ordered Hf₀.₅Zr₀.₅O₂ (Pc, #7), S_{O}, on the O site with 2 Hf + 2 Zr neighbours at a mean 2.19 Å, net spin 1 μB at charge +5 and 0 μB at charge +4, in a metastable form at charge +5 | DD-r2SCAN (remark: it has rearranged away from the named sites; one charge is never the lowest (negative U); an unsure charge correction; a lower structure may be missing; the host also self-traps holes; such barriers missed their lab check, and real ones can be far lower) | classical hole capture barrier at charge +4 from the configuration coordinate diagram: 0.07 eV | Marcus activation energy for hole capture by the defect in charge state +4: 0.08 eV
O loss from adsorbed HCHO to give CH₂* and O* on Rh(111) after preadsorption of 1.9 C5H5 per nm², 1.57 nm² cell | harmonic transition-state theory on rev-vdW-DF2 (remark: this method missed its lab check on clean surfaces' barriers) | log10 of the forward rate constant in s⁻¹ at 200 °C: 2.1 | log10 of the forward rate constant in s⁻¹ at 300 °C: 4.0 | log10 of the forward rate constant in s⁻¹ at 400 °C: 5.4 | log₁₀(k_−1/s⁻¹), reverse step, per site with θ = 1 for each reacting adsorbate, T = 300 °C: 0.8
As vacancy near the interface of Al₂O₃ on As-terminated In₀.₅Ga₀.₅As(001), 9.7 Å into the In0.5Ga0.5As from interface 1, the upper As-terminated (001) face of In0.5Ga0.5As against Al2O3, at a site bonded to 2 Ga + 2 In | HISS (remark: one site in one model; the defect moves or rebonds away from this site; not converged with the cell's size; the same calculation in HSE06 missed its lab check) | effective correlation energy U (negative for negative-U behavior), charge state -2: -0.37 eV
rhombohedral perovskite LaAlO₃, Coᵢ | HSE06 (remark: a lower state may be missing; this method missed its lab check on levels) | ZPL position for electron capture by a center of charge +2: 3.30 eV | Franck-Condon shift dFC for capture of an electron by a center of charge +2: 1.09 eV | average phonon energy ⟨ħω⟩ for electron trapping at a defect of charge +2: 70 meV | lower bound on the Huang–Rhys factor S for electron capture in charge state +2: 15.6 | classical electron capture barrier ΔEb (initial charge +2): 1.12 eV | luminescence band maximum for radiative capture of an electron by the defect with charge +2: 2.21 eV
B4 ZnO, Na_{Zn}–V_{O} center, charge 0, spin 1/2, about Cs symmetry, nucleus: O with 4 Zn at 1.93 to 1.99 Å, 1.93 Å from the atom with the most spin, mean of 2 alike | DD-PBE0 on HSE06 geometries (remark: this charge is never the stable one) | a_iso(¹⁷O): -24.1 MHz | A_dip(¹⁷O) (A∥ = A_iso + 2A_dip): -5.02 MHz | oxygen-17 quadrupole coupling constant (QCC): -0.63 MHz | ∫(ρ↑ − ρ↓) dV over the atom's Voronoi cell: 0.034 electrons
germanium-doped anatase TiO₂ (I41/amd), 6.25% Ti-site substitution, 1.8×10²¹ cm⁻³, periodic array of neutral dopants, at the undoped r2SCAN lattice, no spin-orbit coupling | LAK on r2SCAN geometries (remark: not checked against measurements) | change in VBM energy due to doping, with the host atom cores as reference: 0.020 eV | spectral weight retained by the valence band edge: 99 % | Ge share of the VB edge: 0.0 % | ΔEC on doping (host-core aligned): 0.071 eV | remaining spectral weight at the bottom of the conduction band: 89 % | atom-projected weight of Ge at the conduction band edge EC: 0.0 %
HfO2/SiO2 on Si0.75Ge0.25(001) strained to Si, Si atom (bonded to 1 O at 1.61 Å, 1 Cl at 2.06 Å and 2 Ge at 2.36 Å; bonded to the added Cl; 0.4 Å into the Si0.75Ge0.25 from the Si0.75Ge0.25/SiO2 interface at the channel's lower face) at a Si dangling bond (backed by two Ge and one O) with added Cl (charge 0; 0.5 Å into the amorphous SiO2 from the Si0.75Ge0.25/SiO2 interface at the channel's lower face) in a stack | r2SCAN ΔSCF on HSE06 geometries (remark: atoms' shifts narrowly missed their lab check; one small model of the interface; the alloy is an ordered stand-in; the frozen core made Si's shifts 12% too large in test molecules) | Si 2p BE shift vs. the same atom without the defect: 0.67 eV
vacuum-separated Hf₀.₅Zr₀.₅O₂ (010) slab containing 6 cation planes and constructed from the non-centrosymmetric orthorhombic structure (space group Pca2_1), polar axis c, Hf and Zr in alternate planes, 2×1 cell, bare, doped with 1 Ti for Hf per 53 Å² cell, dopants in the outermost cation layer | PBEsol on r2SCAN+rVV10 geometries (remark: not checked against measurements) | dissolution energy of rutile TiO₂ with displaced host cations forming monoclinic HfO₂: -0.605 eV per Ti | change in vacuum-level discontinuity on dopant incorporation (surface near the dopants minus remote surface): -0.17 eV
hydroxylated monoclinic HfO2(001), with 7.6 bridging OH per nm², band of the O-H stretch of hydrogen-bonded OH bonded to two Hf (the 2nd highest in wavenumber of 3 such; one mode per cell) at the reacting site before the step O-H* + (O)2HfCl2* → (O)3HfCl* + HCl (earlier: HfCl4 binds at O-H and loses Cl as HCl, then the grafted group loses Cl as HCl to another O-H; one surface proton had also moved), 1.1 nm² cell | r2SCAN+rVV10 (remark: not checked against measurements) | IIR per cell (E ⊥ surface): 3.0 km/mol
cluster of 3 Nb atoms on the bare TiC(100) surface, lowest form found, unreacted with the surface | PBEsol (remark: the same calculation in r2SCAN+rVV10 missed its lab check; rests on an intact structure that is metastable against reacting with the surface) | energy gain per atom on clustering of isolated adatoms (positive if clustering is favorable): 0.86 eV | energy to remove one atom from the cluster as an isolated adatom: 1.61 eV | ΔE per atom relative to bulk metal: 1.41 eV
the gas-phase dissociative electron attachment e⁻ + NbCl4(NCO) → NbCl4⁻ + NCO | CCSD(T)//ωB97X-D3(BJ) (remark: not checked against measurements; some of this molecule's thresholds have a large triples correction) | 0 K thermochemical threshold energy: 0.64 eV
ZrS2 (P-3m1), 1T polytype, in shear on (0001) along [2-1-10], other stresses relaxed | optB88-vdW (remark: the indices depend on the axes' setting, which may be turned 180° about c from the usual one) | true shear stress τ at γ = 1.4%: 0.13 GPa | true shear stress τ at γ = 3.5%: 0.30 GPa | true shear stress τ at γ = 7%: 0.48 GPa | true shear stress τ at γ = 8.8%: 0.51 GPa | true shear stress τ at γ = 10.5%: 0.50 GPa | true shear stress τ at γ = 14%: 0.40 GPa
clean Ag(111) surface after uptake of 4.6 S atoms/nm², removal of one surface atom as Ag(g), 0.86 nm² cell | r2SCAN+rVV10 (remark: not checked against measurements; a rebuilt layer, which a real surface needn't reach; an upper bound) | lowest removal energy found among the sites, with any ligands supplied by the surface: 3.29 eV
bare Ge(001)-2×1 surface, reaction Si2Cl6(g) → Si2Cl5* + Cl* (dissociative adsorption; the two halves go to facing atoms of two dimer rows) at whichever two nearby dimer atoms give the lowest path (bare Ge and bare Ge), 2.56 nm² cell | r2SCAN+rVV10 | zero-point contribution to the forward activation energy, from the start of the path: -0.01 eV | change in the transition-state energy on including ZPE, versus separated reactants: 0.00 eV | ZPE contribution to the adsorption energy of the precursor state before reaction: 0.00 eV | zero-point vibrational contribution to the energy of reaction, with the separated reactants as the zero of energy and the product as the final state: 0.02 eV
distorted cubic TaN(100), bare, with adsorbed SnCl₄, coverage 0.65 per nm², intact | r2SCAN+rVV10 (remark: partly dissociated, with a bond stretched by over 18%; the thin slab distorts; the surface is metastable, as it has a lower form; at best metastable, as a reacted form is lower in r2SCAN+rVV10) | slab deformation energy: 0.87 eV | ΔE_def of the adsorbate: 4.74 eV | interaction energy of adsorbate and substrate frozen in their adsorbed geometries: -12.41 eV | non-local van der Waals contribution to the adsorption energy: -0.70 eV | zero-point energy change upon adsorption (ΔZPE): 0.02 eV | highest adsorbate harmonic frequency: 264 cm⁻¹
dissociation of adsorbed cyclo[C(CH₃)(SiI₂)CHCHCHCH] into adsorbed MeCp and adsorbed SiI₂ on Si-terminated HfSi(210), with axes b < c < a | harmonic transition-state theory on optB88-vdW//rev-vdW-DF2 (remark: the same calculation in rev-vdW-DF2 missed its lab check on barriers) | log10 of the forward rate constant in s⁻¹ at 200 °C: 4.1 | log10 of the forward rate constant in s⁻¹ at 300 °C: 5.8 | log10 of the forward rate constant in s⁻¹ at 400 °C: 6.9 | log₁₀(k_−1/s⁻¹), reverse step, per site with θ = 1 for each reacting adsorbate, T = 300 °C: -0.1
first transition state in the aqueous cleavage of the Si-O bond of SiF3-OGa(OH)2(H2O) (a cluster model of a silicate of Ga) by HF with H3O⁺, 3 further explicit waters, etchant at 1 mol/L, its parts already together, associative path; at this point: Si-F forms | ωB97M-V/SMD//B3LYP-D4 | Si–O(leaving group) Wiberg bond index: 0.88 | central Si atomic charge (IAO): 2.05 e | partial charge on the leaving oxygen from intrinsic atomic orbital analysis: -1.01 e | Si-F Wiberg bond order (forming bond): 0.19
the reactant complex of the gas-phase abstraction Ti(CH3)2Cp2 + OH → Ti(CH2)(CH3)Cp2 + H2O, doublet | PBE0-D3(BJ)//ωB97X-D3(BJ) (remark: not checked against measurements) | 298 K enthalpy referenced to the isolated reactants: -13.1 kJ/mol
the reaction Ni(EtCp)2* → Ni(cyclo[C(CHCH3)CHCHCHCH])(EtCp)* + H* on Ni/Si-terminated NiSi(111) precovered with 1.3 (EtCp) per nm², 1.54 nm² cell | r2SCAN+rVV10//rev-vdW-DF2 (remark: the same calculation in rev-vdW-DF2 missed its lab check on clean surfaces' barriers) | activation energy (Ea) relative to the adsorbed reactant state: 0.90 eV | reverse reaction barrier with respect to separately adsorbed products: 2.09 eV
N₂H₄* → NH₂NH* + H* on Ru(0001) at a DMBD precoverage of 1.3 nm⁻², 1.59 nm² cell, dmbd: 2,3-dimethylbutadiene | harmonic transition-state theory on optB88-vdW//rev-vdW-DF2 (remark: the same calculation in rev-vdW-DF2 missed its lab check on clean surfaces' barriers) | log10 of the forward rate constant in s⁻¹ at 200 °C: 5.3 | log10 of the forward rate constant in s⁻¹ at 300 °C: 6.8 | log10 of the forward rate constant in s⁻¹ at 400 °C: 7.8 | log₁₀(k_−1/s⁻¹), reverse step, per site with θ = 1 for each reacting adsorbate, T = 300 °C: 1.4
α-quartz GeO₂ (P3₁21, #152), Hf_{Ge}–Si_{Ge} center, charge +1, spin 1/2, about C1 symmetry, nucleus: Si with 4 O at 1.59 to 1.69 Å, part of the defect, 1.69 Å from the atom with the most spin | HSE06 (remark: HSE06, which gave the structure, may spread the hole too far; the isotropic part lacks core polarization) | ²⁹Si HFC Axx (principal value of smallest magnitude): 28.4 MHz | middle principal silicon-29 HFC value by magnitude: 29.6 MHz | ²⁹Si principal hyperfine coupling constant of largest magnitude: 31.6 MHz
clean Si(100)-p(2×2) with buckled dimers, Cl atom (bonded to Ta; Cl-Ta 2.25 Å; one of 2 alike) of intact adsorbed TaCl5, coverage 0.85 per nm² | r2SCAN ΔSCF on r2SCAN+rVV10 geometries (remark: not checked against measurements; partly dissociated, with a bond stretched by over 18%; at best metastable, as a reacted form is lower; less sure, as electrons probably drifted into a level that the hole pulls down) | Cl 2p3/2 core-electron binding-energy shift relative to molecular TaCl₅ in the gas phase, Cl bound to Ta, mean over 5 atoms: -1.29 eV | final-state component of the Cl 2p3/2 core-level shift (CLS) vs. Cl bonded to Ta in gas-phase TaCl₅, mean of 5 such atoms: -2.07 eV
a-InZnO (In:Zn = 1:2), Zn atom (bonded to 4 O; 3.81 Å from the defect) at an O vacancy (charge 0; the missing O was bonded to 1 In and 3 Zn; nearest metals Zn at 1.6 Å, In at 1.6 Å, Zn at 2.2 Å, Zn at 2.8 Å and In at 3.3 Å) | LAK on r2SCAN geometries (remark: such values missed their lab check; a learned potential made the glass; it may ionize in a larger cell) | ⁶⁷Zn NMR quadrupolar coupling parameter C_Q: -10.9 MHz
a Si dangling bond (backed by three Si) with added S near the interface of HfO2 on Si(001), 0.6 Å into the Si from interface 1, the upper (001) face of Si against HfO2 | HSE06 (remark: one site in one model; the site was built around H, so may be tight; a lower structure may be missing; the passivant also bonds to other atoms; the defect moves or rebonds away from this site; not checked against measurements) | passivation reaction energy (negative if exothermic) exchanging atoms with orthorhombic S8 (Fermi level at mid-gap of Si): -1.05 eV | ΔE_pass for H₂S → H₂ passivation (exothermic < 0), EF at midgap of Si: -0.62 eV